Computed values

Within HSE06 hybrid DFT, Ge substituting for In (site 1 of 2) in In2Ga3Al3P8 (space group Pm) (1 in 4) is found to have a substitution energy of 1.5 eV.
Within HSE12, a two-dimensional crystal of PdTi₂S₆ (space group P1̄, triclinic) (3 layers thick) is found to have an ionization potential of 6.4 eV.
scheelite-type VEuO₄(001) surface (5.7 Å thin film) was studied in GGA-PBEsol, where its largest spin moment on one atom equals 6.067 μB.
Within r2SCAN+SOC, AgSr₈(100) surface (space group I4/mmm, tetragonal) (20.5 Å thin film) is found to have a calculated band gap of 0.0 eV.
Ga₄Ag₂PdBa (space group R3̄m, rhombohedral) was studied in GGA-PBEsol (remark: without LO-TO splitting), where its highest zone-center phonon equals 168 cm-1.
Sn replacing Ti in alpha-Ti₂O₃ (substitution level 1/16) was studied in PET-OMAD-S (machine-learned potential), where its substitution energy equals 5.1 eV.
The (11-20) surface of MgBeZn2Te4 (space group P3m1) (10.6 Å film) was studied in GGA-PBEsol, where its electron affinity equals 3.2 eV.
The (100) surface of Au4Cu4In (space group I4/m) (16.1 Å film) was studied in HSE06 hybrid DFT (remark: doubtful: it includes the strain energy of another functional's geometry), where its surface energy equals 0.9 J/m2.
C15 Mo₂Zr (space group Fd3̄m, cubic) was studied in rVV10, where its density of states within about 0.4 eV of the Fermi level equals 0.640 states/eV per atom.
The neutral Zn vacancy in Zn₂Ag₂Ca₃P₄ (space group P3̄m1, trigonal) (33-atom supercell) was studied in r2SCAN meta-GGA, where its mean outward shift of the defect site's first shell of neighbours equals 0.133 Å and its largest shift of a host atom equals 0.268 Å.
A sheet of Ta2BSe2 (space group R-3m) (3 layers) was studied in r2SCAN meta-GGA, where its calculated band gap equals 0.0 eV.
Within r2SCAN meta-GGA, Sr₅Si₂As (space group I4/mcm, tetragonal) is found to have a lattice constant a of 8.136 Å and a lattice constant c of 15.31 Å.
Fe₄RuTi₅(110) surface (space group P4/mmm, tetragonal) (8.3 Å thin film) was studied in GGA-PBEsol, where its density of states within about 0.2 eV of the Fermi level equals 0.855 states/eV per atom.
Within HSE06 hybrid DFT, Ti replacing Fe in FeBe₁₂ (space group I4/mmm, tetragonal) (substitution level 1/4) is found to have a density of states within about 0.4 eV of the Fermi level of 0.126 states/eV per atom, a spin polarisation near the Fermi level of -5.88 %, a net spin moment of the cell of 7.196 μB and a largest spin moment on one atom of 3.121 μB.
Within GGA-PBEsol, Hf3Co2NiSi3 (space group P3m1) is found to have a bulk modulus of 154 GPa.
In substituting for Pt (site 2 of 2) in SnPt4S10 (space group P-1) (1 in 8) was studied in N12, where its calculated widest gap near the Fermi level equals 0.804 eV and its calculated gap between filled and empty levels equals 0.000 eV.